NaPrBiScO6 in Pc was studied in DFT (r2SCAN), where its shear modulus equals 71 GPa and its elastic modulus equals 183 GPa.

Within r²SCAN+rVV10, the cesium copper vanadium telluride Cs2CuVTe4 in C2/c (no spin) is found to have a shear modulus of 7.7 GPa and an elastic modulus of 19.8 GPa.

the sodium zinc selenide Na2ZnSe2 in Ibam was studied in r²SCAN+rVV10, where its shear modulus equals 13 GPa and its elastic modulus equals 35 GPa.

Within DFT (r2SCAN), Hf10C6As5 in P-6m2 is found to have a shear modulus of 112 GPa and an elastic modulus of 278 GPa.

LaZrAs2 in R-3m was studied in DFT (r2SCAN), where its shear modulus equals 56 GPa and its elastic modulus equals 141 GPa.

Within DFT (r2SCAN), the palladium silicide PdSi9 in R-3m is found to have a shear modulus of 55 GPa and an elastic modulus of 141 GPa.

the rubidium lanthanum vanadium oxide Rb3La2V3O12 in C2/c was studied in DFT (r2SCAN), where its shear modulus equals 25 GPa and its elastic modulus equals 63 GPa.

the samarium copper antimonide Sm3Cu3Sb4 in I-43d was studied in r²SCAN+rVV10, where its shear modulus equals 58 GPa and its elastic modulus equals 142 GPa.

Pb2InTe2I in Cmcm was studied in DFT (r2SCAN), where its shear modulus equals 9 GPa and its elastic modulus equals 22 GPa.

Within DFT (r2SCAN), Ba5Si4O8Cl10 in P-3m1 is found to have a shear modulus of 14 GPa and an elastic modulus of 35 GPa.

Within DFT (r2SCAN), the mercury beryllium telluride HgBe7Te8 in P1 is found to have a shear modulus of 36 GPa and an elastic modulus of 90 GPa.

Within DFT (r2SCAN), the Fe-Co compound Fe3Co in P4/mmm is found to have a shear modulus of 106 GPa and an elastic modulus of 270 GPa.